tungsten trisulfide (P6/mmm) was studied in rVV10 (remark: doubtful: it includes the strain energy of another functional's geometry), where its energy relative to the P4/nmm structure equals 49.45 meV/atom.